Calculated properties

- Rh2Mg2Sr in No. 127, (100)-oriented surface, film thickness 7.8 Å: HSE06 E_vac − EF 3.7 eV
- ZrFeNi2Pd2 in Imm2: r2SCAN-L (remark: doubtful: it includes the strain energy of another functional's geometry) formation energy referenced to the F-43m phases of ZrFeNi4 and ZrFePd4 -2.602 meV/atom
- CaSn2Bi2 in R-3m, (0001) surface, 8.9 Å film: r2SCAN+D3(BJ) (remark: doubtful: it includes the strain energy of another functional's geometry) E_surf 0.4 J/m2
- TaMgN2 in No. 141, oxygen dopant on a nitrogen site, site fraction 1/16: MS-B86bl (remark: doubtful: it includes the strain energy of another functional's geometry) substitution energy -2.2 eV
- Zn4Pd5Sc in No. 123, (101)-oriented surface, film thickness 9.3 Å: HISS (remark: doubtful: it includes the strain energy of another functional's geometry) E_surf 1.5 J/m2
- Pd3W in No. 59, (100)-oriented surface, film thickness 9.0 Å: r2SCAN+SOC (remark: doubtful: it includes the strain energy of another functional's geometry) E_surf 2.0 J/m2
- Ru2CsP2 in No. 139: SevenNet-0 (machine-learned potential) B0 50 GPa
- VMgO3 in No. 63: HSE06 calculated Eg 3.8 eV
- Ir2MoTa in No. 123, neutral iridium vacancy, 32 atoms/cell: vdW-DF2 DOS within ~0.4 eV of EF 0.889 states/eV per atom
- TaLi3O4 in No. 12, (010)-oriented surface, film thickness 4.6 Å: SevenNet-l3i5 (machine-learned potential) E_surf 1.7 J/m2
- Mg5Rh6Sn in Cmmm, (010) surface, 6.6 Å film: HSE06 (remark: doubtful: it includes the strain energy of another functional's geometry) E_surf 1.7 J/m2
- Ga2InP2Sb in No. 8, neutral phosphorus vacancy (next to 3 Ga and 1 In), 36-atom supercell, referenced to the pure elements: r2SCAN+D3(BJ) (remark: doubtful) E_form 3.0 eV
- Zr3Hf2Sb3 in No. 193, titanium dopant on a hafnium site, site fraction 1/8: HSE06 substitution energy -0.2 eV
- Y5N in R-3m, (11-20) surface, 3.5 Å film: r²SCAN E_vac − EF 2.8 eV
- IrTi2Ge2 in No. 12, (001)-oriented surface, film thickness 8.4 Å: r2SCAN+SOC (remark: doubtful: it includes the strain energy of another functional's geometry) E_surf 1.4 J/m2
- Cd2MgZn3S6 in Pm: vdW-DF3-opt1 (remark: doubtful: it includes the strain energy of another functional's geometry) formation energy referenced to the R3m phases of CdZn2S3 and CdMg2S3 4.973 meV/atom